At the DFT-r2SCAN level, Zr$_{2}$WAu (No. 225) shows a lowest optical-branch frequency at the BZ center (negative for an imaginary mode) of 115.0 cm^-1.
At the MACE-MPA-0 (machine-learned potential) level, Sr$_{2}$AgGa (No. 225) shows an atomic volume of 31 A^3/atom.
According to DFT (LDA), Ni4Cu3 (R3) has a calculated E$_{g}$ of 0.0 eV.
At the SG4 level, Zr$_{2}$CuZn$_{6}$ (No. 191) shows a density of states N(E) averaged over approximately E$_{F}$ ± 0.2 eV of 0.429 states/eV per atom.
At the DFT-r2SCAN level, Ti$_{4}$Al$_{3}$ (No. 191) ([1$\bar{1}$00]–[0001] shear strain: +4.5%) shows a lowest optical-branch frequency at the BZ center (negative for an imaginary mode) of 162.3 cm^-1.
At the HSE06+D3 level, C$_{2}$BiO$_{3}$ (No. 12) (-0.8% isotropic strain within the (100) plane) shows a lowest optical-branch frequency at the BZ center (negative for an imaginary mode) of 66.03 cm^-1.
According to HSE06+D3(BJ), Sb$_{2}$Se$_{2}$ICl (No. 12) has a ΔH$_{f}$ of -0.5 eV/atom.
At the N12 level, Ag2Zr2Zn (I4/mmm) shows a ΔH$_{f}$ of -0.1 eV/atom.
At the DFT-PBEsol level, SrMgNBr (R-3m) shows a m$_{e}$* of 0.22 m_0.
According to rVV10, Nb$_{2}$SiP (No. 99) has an atomic volume of 16 A^3/atom.
At the DFT-PBEsol level, Ruddlesden-Popper Ba$_{2}$ZrO$_{4}$ (No. 139) (6 GPa) shows an ε(0) of 35.
According to DFT-r2SCAN, Ba2Sr2InGa3Al4 (I4mm) (remark: without LO-TO splitting) has a top zone-centre optical mode of 266 cm^-1.
At the HSE06+D3 level, C2INO (P-1) shows a calculated smallest direct gap of 3.557 eV.
According to DFT-r2SCAN, Rb$_{4}$ZnSb$_{2}$ (No. 166) has a lowest optical-branch frequency at the BZ center (negative for an imaginary mode) of 22.58 cm^-1.
According to r2SCAN+rVV10, CoPtNi4 (P2/m) has a density of states N(E) averaged over approximately E$_{F}$ ± 0.4 eV of 0.988 states/eV per atom, a spin polarization near E$_{F}$ of -72.11 % and a largest local magnetic moment (spin contribution) of 2.055 Bohr magnetons.
At the DFT-r2SCAN level, LaAlPAs (P-4m2) shows a ΔH$_{f}$ of -0.8 eV/atom.